Simulation summary

tetragonal ZrOS (space group P4/nmm, no. 129), uniaxial strain ∥ [110]: -1% | r2SCAN meta-GGA | lowest optical phonon frequency at Γ (imaginary shown as negative): 166.0 1/cm
AlGa2In3P6 (space group C222, no. 21) | DFT (PBEsol) | calculated E_g (direct): 1.154 eV